Cd replacing B at the coherent twin interface with (111) twin plane in cubic boron phosphide (BP) (space group F$\bar{4}$3m) (a rotation twin, charge -1) was studied in HSE06 on r2SCAN geometries (VASP) (remark: not checked against measurements; uncertain by about 0.005 eV from the potential step across the fault), where its dopant segregation energy at the site closest to the fault plane, taken from the side of the polar fault with the lower dopant energy, negative values meaning segregation is favored equals -0.186 eV.
Si2H6 adsorbed on bare monoclinic ZrO2(-111) (coverage 0.75 per nm², intact) was studied in r2SCAN+rVV10 (remark: at best metastable, as a reacted form is lower in r2SCAN+rVV10), where its surface preparation energy (distortion to the adsorption geometry) equals 0.94 eV, its distortion energy of the adsorbate, E$_{dist}$,ads equals 1.59 eV, its interaction energy of the deformed adsorbate and surface equals -3.54 eV and its E$_{ads}$,nl (nonlocal dispersion part of the adsorption energy) equals -0.39 eV.
Within HSE06, a Ru$_{Hf}$ center in monoclinic hafnia (space group P2$_{1}$/c) (charge 0, spin 1, about C1 symmetry, nucleus: O with 1 Ru at 1.95 Å and 2 Hf at 2.07 to 2.09 Å, 1.95 Å from the atom with the most spin) is found to have a ¹⁷O hyperfine coupling (A$_{xx}$ + A$_{yy}$ + A$_{zz}$)/3 of -2.08 MHz, a ¹⁷O anisotropic hfi parameter (A∥ − a)/2 of -4.73 MHz, a ¹⁷O quadrupolar coupling constant C$_{Q}$ of -4.89 MHz, a η of 0.58, a ∫(ρ↑ − ρ↓) dV over the atom's Voronoi cell of 0.036 electrons and a l = 1 component of the spin population in the atom's PAW sphere of 0.020 electrons.
Within HSE06, a Mg$_{C}$ center in cubic diamond (carbon) (charge 0, spin 1, about C3v symmetry, nucleus: C with 3 C at 1.48 to 1.49 Å and 1 Mg at 1.86 Å, with the most spin, mean of 3 alike) is found to have an isotropic ¹³C hyperfine coupling constant of 31.4 MHz, a dipolar part of the ¹³C hyperfine interaction, (A∥ − A$_{iso}$)/2 of 25.9 MHz, a ∫(ρ↑ − ρ↓) dV over the atom's Voronoi cell of 0.416 electrons, a l = 0 projected spin population in the atom's PAW sphere of 0.018 electrons and a l = 1 component of the spin population in the atom's PAW sphere of 0.279 electrons.
Within ωB97M(2)//PBE0-D3(BJ), the gas-phase reaction Ag(dmae) → Ag + dmae (dmae: 2-dimethylaminoethoxo) (remark: not checked against measurements) is found to have a bond dissociation enthalpy, ΔH_298 of 223.6 kJ/mol.
the addition reaction MoO$_{2}$F$_{2}$ + H$_{2}$O → MoO(OH)$_{2}$F$_{2}$ in the gas phase was studied in CCSD(T)//ωB97X-D3(BJ) (remark: not checked against measurements), where its Δ$_{r}$H(298 K) equals 0.5 kJ/mol.
Within PW6B95-D3(BJ)//ωB97X-D3(BJ), the gas-phase reaction MoOF4 + B(OH)(OSiH3)2 → Mo(OB(OSiH3)2)(OH)F4 (second reactant: a molecular model of boron's hydroxyl; surface modeled: silica) (remark: not checked against measurements) is found to have a Δ$_{r}$H(298 K) of 31.6 kJ/mol.
Within HSE06, Fe_W point defect in suspended monolayer 2H-WSe$_{2}$ (remark: a hybrid suits the metal reservoir poorly; a lower bound, as the guest's own compounds aren't counted; not checked against measurements) is found to have a defect formation energy in the neutral charge state, W-rich limit, bulk bcc Fe as the Fe reservoir of 2.67 eV and a defect formation energy in the neutral charge state, Se-rich limit, bulk bcc Fe as the Fe reservoir of 0.72 eV.
Within HSE06-D3//r2SCAN+rVV10, tBuCOOH adsorbed on amorphous SiO2 with 2.1 OSiMe3 and 2.1 OH per nm² (coverage 0.69 per nm², intact) (remark: not checked against measurements; distant slab atoms move, so it may depend on the cell's size; one small patch, and a learned potential made the glass; the surface is metastable, as it has a lower form; at best metastable, as a reacted form is lower in r2SCAN+rVV10) is found to have an E$_{slab}$+ads − E$_{slab}$ − E$_{ads}$,free of -0.87 eV.
the gas-phase reaction HN(CH3)2 + Si(OCH3)(OSiH3)3 → Si(OH)(OSiH3)3 + N(CH3)3 (second reactant: a molecular model of a methoxy group; surface modeled: silica) was studied in PW6B95-D3(BJ)//ωB97X-D3(BJ) (remark: not checked against measurements), where its Δ$_{r}$H(298 K) equals -35.4 kJ/mol.
Within BEEF-vdW on rescaled rev-vdW-DF2 geometries, Pt-doped Rh(111) (one substitutional Pt in the topmost layer) (remark: the same calculation in rev-vdW-DF2 missed its lab check on pure metals) is found to have a substitution energy of Pt for Rh relative to bulk Pt and bulk Rh of -0.38 eV and a segregation energy relative to the equivalent site 4.3 Å below the surface (negative if this site is favored) of -0.33 eV.
An In atom (bonded to 5 O at 2.05 to 2.34 Å) in amorphous InGaZnO$_{4}$ generated with a cooling rate of 270 K/ps (defect-free, quenched sample 5) was studied in r2SCAN with semicore states (remark: such values missed their lab check, which had only other elements; a learned potential made the glass), where its nuclear quadrupole interaction constant C_Q(¹¹⁵In) equals 189 MHz.
a short-circuited thin-film capacitor of (001)-oriented P4mm KNbO$_{3}$ contacted by the SrO planes of two SrVO$_{3}$(001) electrodes (17 cation planes thick, ending in NbO2, cubic perovskite SrVO3 strained to fit the film, abrupt single-domain model) was studied in PBEsol on r2SCAN+rVV10 geometries (remark: the same calculation in r2SCAN+rVV10 missed its lab check; sensitive to the k-mesh; carriers spilled into the film in r2SCAN+rVV10, so barriers and fields reflect a pinned band edge, not the interface; includes any change in the interface's bonding), where its change in the interfacial barrier E$_{C}$ − E$_{F}$ on ferroelectric switching (P away from minus toward the electrode) equals 0.12 eV.
Within ωB97M-V//ωB97X-D3(BJ), the electron-impact fragmentation of InCl(OH)$_{2}$ gas into the positive ion InCl(OH)⁺ and the negative ion OH⁻ (remark: not checked against measurements) is found to have a thermodynamic energy threshold E$_{thr}$ at 0 K of 9.70 eV.
Within r2SCAN, wurtzite Al$_{0.67}$Sc$_{0.33}$N co-doped with Ti on 2.08% of cation sites and C on 2.08% of anion sites (stress-free, one quasi-random Al31Sc16TiCN47 cell, single domain) (remark: not checked against measurements) is found to have a piezoelectric coefficient e$_{33}$ of 2.51 C/m², a piezoelectric coefficient e$_{31}$ of -0.72 C/m², a piezoelectric coefficient e$_{15}$ of -0.21 C/m² and an effective e$_{31}$ of a clamped film of -2.33 C/m².
Within HSE06, an added Sn atom (bonded to 6 O at 2.03 to 2.12 Å; 6.6 Å into the amorphous In3GaZn2O8 from the interface) at Sn on In's site with added H (charge +2; 7.1 Å into the amorphous In3GaZn2O8 from the interface) in a stack of a-Al$_{2}$O$_{3}$/a-In$_{3}$GaZn$_{2}$O$_{8}$ stack (remark: one small model of the interface) is found to have an IAO atomic charge of tin in the electronic ground state of 1.71 e.